First-principles data

HSE run on In3Al2P4As (Imm2), (010) surface, 4.1 Å film finished: calculated smallest direct gap = 2.381 eV